Simulation summary

1. KNa3Li2Sb2 (R-3m): r2SCAN+rVV10 shear modulus 16 GPa, Young modulus 40 GPa
2. Mn8Sb15O29(AsO4) (Pm), neutral V_O center, O-rich conditions: r2SCAN+U defect formation energy 1.32 eV
3. VSiO(PO4)2 (P-1): DFT-r2SCAN formation enthalpy -2.52 eV per atom
4. Ba11Sb4Te5 (Cc), neutral V_Te center, Te-rich conditions: r2SCAN+rVV10 defect formation energy 4.54 eV